1. YNi6Pd6 (Immm): r²SCAN + spin-orbit coupling orbital moments (spins along a, Y) -0.005 μB
2. AuMo₆Te₆ (C2): r²SCAN+rVV10 field gradient Vzz (Au) 9.08 ×10²¹ V/m², field gradient's asymmetry (Au) 0.94, quadrupole coupling size (Au) 120 MHz, highest NQR line (Au) 68.3 MHz
3. Ba8PdP2 (C2/m): r²SCAN plasma frequency 0.85 eV, rms Fermi velocity 1.93 ×10⁵ m/s, resistivity times mean free path 138 ×10⁻¹⁶ Ω m², lowest plasma frequency 0.59 eV, highest plasma frequency 1.09 eV, resistivity times mean free path along best axis 86.2 ×10⁻¹⁶ Ω m²
4. GaCuIrSr (#160): r²SCAN quadrupole coupling size (Ir) 444 MHz, highest NQR line (Ir) 222 MHz
5. FeBaSi$_{3}$ (#107): r²SCAN + spin-orbit coupling orbital moments (spins along c, Fe) 0.049 μB, orbital moments (spins along a, Fe) 0.072 μB
6. SnSr$_{2}$O$_{4}$ (#64), $\mathrm{Sb_{Sn}}$ center, in the growth that favours it most: r²SCAN with HSE06 band edges (remark: further charges may be stable) formation energy with Fermi level in mid gap -0.68 eV
7. CsNaTiO3 (Cmcm), Na vacancy: DD-RSH-CAM (remark: further charges may be stable) transition level above valence band (+1/0) 1.86 eV, transition level below conduction band (+1/0) 5.34 eV
8. EuClF (P4/nmm): r²SCAN + spin-orbit coupling magnetic anisotropy constant 0.69 MJ/m³, magnetic anisotropy energy 0.25 meV per magnetic atom
9. BaCr₂O₈Y (C2): r²SCAN+U volume 17.2 Å³ per atom
10. YF$_{3}$ (010) (β-YF3 structure)–Cd (0001) interface: r²SCAN+rVV10 spacing 2.83 Å
11. tetragonal BaO2 (I4/mmm), interstitial H, in equilibrium with the phases into which the crystal would decompose: r²SCAN with HSE06 band edges formation energy with Fermi level at valence band top (charge +1) 0.66 eV
12. MgHf2O5 (Cmcm), interstitial O, in the growth that favours it most: r²SCAN with HSE06 band edges formation energy with Fermi level in mid gap 1.42 eV
13. AlIn$_{3}$N$_{4}$ (#8), $\mathrm{O_{N}}$ center, site 2a at 0.43 0 0.1, in equilibrium with the phases into which the crystal would decompose: r²SCAN with HSE06 band edges (remark: further charges may be stable) formation energy with Fermi level in mid gap -0.48 eV
14. PtFe$_{3}$ (#166): r²SCAN + spin-orbit coupling magnetic anisotropy constant 1.11 MJ/m³, magnetic anisotropy energy 0.12 meV per magnetic atom, magnetic anisotropy field 1.4 T, magnetic hardness parameter 0.58, bound on the energy product 829 kJ/m³
15. Y$_{2}$C electride (#166): optB86b-vdW magnetic moment 0.11 μB per atom
16. PbIn$_{4}$Sr$_{3}$ (#63), free carriers (electrons): r²SCAN + spin-orbit coupling (remark: The undoped crystal's own electrons and holes change the coefficient by 10 μV/K or more up to 10²¹ per cm³ at 300 K, up to 10²¹ at 600 K and up to 10²¹ at 900 K, and the second set's often at heavier doping and lower temperature too. Those values, of which some even have their sign reversed, hang on the overlap, and on giving electrons and holes the same relaxation time. r2SCAN can close a real gap. HSE06 gives these bands no gap) highest power factor over relaxation time (600 K) 2.7 ×10¹⁰ W/(m K² s), highest power factor over relaxation time (900 K) 2.7 ×10¹⁰ W/(m K² s)
17. Ga$_{2}$FeZr$_{3}$Hf$_{3}$ (#189): r²SCAN + spin-orbit coupling magnetic anisotropy constant 0.033 MJ/m³, magnetic anisotropy energy 0.036 meV per magnetic atom
18. P6$_{3}$/mmc Ru (10$\bar{1}$1) on a P6$_{3}$22 SrTa$_{4}$O$_{11}$ (10$\bar{1}$2) substrate: r²SCAN+rVV10 (remark: this method failed a lab check: work of separation) work of separation 1.69 J/m²
19. Lu$_{4}$Ba$_{3}$O$_{9}$ (#146), $\mathrm{Cl_{O}}$ center, site 9b at 0.11 0.76 0.47, in the growth that favours it most: r²SCAN with HSE06 band edges (remark: further charges may be stable) formation energy with Fermi level in mid gap 0.79 eV
20. GaZnON (#29), $\mathrm{C_{O}}$ center: r²SCAN with HSE06 band edges transition level below conduction band (-1/-2) 0.10 eV
21. MnPd2Ag (P4/mmm): r²SCAN + spin-orbit coupling magnetic anisotropy constant -0.24 MJ/m³, magnetic anisotropy energy -0.093 meV per magnetic atom
22. La$_{4}$SbN$_{2}$ (#63): r²SCAN volume 24.6 Å³ per atom
23. Ga$_{2}$PtZr (#63): r²SCAN field gradient Vzz (Pt) 15.7 ×10²¹ V/m², field gradient's asymmetry (Pt) 0.25
24. AuIrNi$_{2}$ (#123): r²SCAN quadrupole coupling size (Ir) 37.8 MHz, highest NQR line (Ir) 18.9 MHz, field gradient Vzz (Au) 8.89 ×10²¹ V/m², field gradient's asymmetry (Au) 0.00, quadrupole coupling size (Au) 118 MHz, highest NQR line (Au) 58.8 MHz